[r²SCAN] RuRh3Co2 (P3m1), (11-20) surface, 4.0 Å film: magnetic moment = 1.38 μB per atom
[HSE] Ti4NbN4 (1 0 0) (No. 87), 13.3 Å slab: density of states within about 0.2 eV of the Fermi energy = 0.312 states/eV per atom